Calculated properties

Compound & Space group & Case & Functional & Remark & Result \\
\hline
Sc2PdAl6 & P-3m1 & on the lattice of Y2PdAl6 & rSCAN & - & theoretical band gap 0.00 eV \\
NbAu3Te4 & P-43m & -3% biaxial strain in the (110) plane, other dimensions held & r2SCAN meta-GGA & without LO-TO splitting & top optical phonon 228 cm⁻¹ \\